First-principles data

compound, symmetry, functional, C45 [GPa], C46 [GPa], C56 [GPa]
C14H20O4, P-1, r2SCAN+rVV10, 0.3, 0.7, -0.6